First-principles data

amorphous In-Ga-Zn oxide (In:Ga:Zn = 5:1:6), In atom (neighbours O at 2.04, 2.08, 2.14, 2.20 and 2.27 Å; nearest metal Zn at 3.19 Å; 5.29 Å from the defect) at an O vacancy (charge +1; the missing O was bonded to 2 In and 2 Zn; nearest metals Zn at 2.1 Å, In at 2.1 Å, Zn at 2.2 Å, In at 2.3 Å and Ga at 3.7 Å) by r²SCAN (remark: a learned potential made the glass; the structure isn't a minimum in HSE06; it may ionize in a larger cell; this form is never the stable one in HSE06) → net s spin on the atom (in its PAW sphere) 0.003 electrons, net p spin on the atom (in its PAW sphere) 0.001 electrons, net d spin on the atom (in its PAW sphere) 0.000 electrons
(2×2) adatom and rest-atom reconstruction of bare Si(111), Hf atom (bonded to 4 Cl, and to Si of the surface) of intact adsorbed HfCl4, surface concentration Γ = 0.65 nm⁻² by r2SCAN ΔSCF on r2SCAN+rVV10 geometries (remark: its lab check passed, but had no case like this; the real surface's full reconstruction is left out; partly dissociated, with a bond stretched by over 18%; its calibration, in a metal, may not carry over; at best metastable, as a reacted form is lower; less sure, as electrons probably drifted into a level that the hole pulls down; less sure for a transition metal in a compound) → core-level Hf 4f7/2 binding energy (from the vacuum level of the adsorbate-free surface, calibrated to one measured line) 21.72 eV
an adatom of Si on free-standing monolayer 1T-SnS2 by r2SCAN+rVV10 (remark: a further charge may be stable) → most stable charge with Fermi level in mid gap 1 e
amorphous In-Ga-Zn oxide (In:Ga:Zn = 1:3:2), Zn atom (bonded to 4 O; 2.44 Å from the defect) at interstitial H (charge +1; as a hydroxyl; nearest metals Ga at 2.3 Å, Zn at 2.4 Å, Zn at 2.4 Å, Ga at 2.7 Å and Zn at 2.7 Å) by LAK on r2SCAN geometries (remark: such values missed their lab check; a learned potential made the glass) → quadrupole coupling C_Q of ⁶⁷Zn -25.2 MHz
zinc-blende GaP [F-43m], vacancy of Ga next to interstitial H, charge -1, spin 1/2, about Cs symmetry, nucleus: H with 1 P at 1.42 Å, part of the defect, 2.98 Å from the atom with the most spin by PBEsol on HSE06 geometries → isotropic ¹H hyperfine coupling a 0.09 MHz, axial ¹H hyperfine coupling b (A∥ = a + 2b) 1.61 MHz, net spin on the atom (in its Voronoi cell) 0.017 electrons
a shorted capacitor of polar (Pca21) Hf0.5Zr0.5O2 (001) between Ti-ended TiN(111) electrodes, 8 cation planes thick, ordered alloy, rock-salt TiN strained to fit the film, abrupt single-domain model, polarization counted from cubic fluorite, with Y in place of all the outermost cations and 1/2 O removed for each outermost cation at its top interface, polarized toward the top interface, at the interface that the polarization points toward by r2SCAN+rVV10 (remark: not checked against measurements; the film reconstructed here) → distance from the film's outermost cations to the electrode's first plane 2.81 Å, buckling of the electrode's first plane 0.12 Å, Bader charge of the nearer half of the electrode 0.27 e/nm², mean Bader charge of the film's outermost O -1.49 e, greatest height of the film's O beyond its outermost cations 1.48 Å
α-cristobalite SiO2(101) surface with 4.9 single silanol groups per nm², Ti atom (in C9H21O3Ti; bonded to 3 O, and to O of the surface) of the adsorbed product of the step O-SiMe3* + Ti(OiPr)4 → O-Ti(OiPr)3* + SiMe3(OiPr) (earlier: SiMe3(NMe2) binds at O-H and loses NMe2 as HNMe2), surface concentration Γ = 0.61 nm⁻² by r2SCAN on r2SCAN+rVV10 geometries (remark: the product may have lower forms) → Bader charge of Ti (ground state) 2.24 e, Bader charge of Ti (with the core hole, counting its charge) 2.03 e, adsorbate's gain of Bader electrons with the core hole (which overstates the charge transfer) 0.30
wurtzite aluminum nitride, Y_Al–N_i complex, q = 0, S = 1/2, approximate Cs symmetry by r2SCAN on HSE06 geometries → net spin on all the Al atoms 0.05 electrons, net spin on all the N atoms 0.91 electrons, net spin on all the Y atoms 0.04 electrons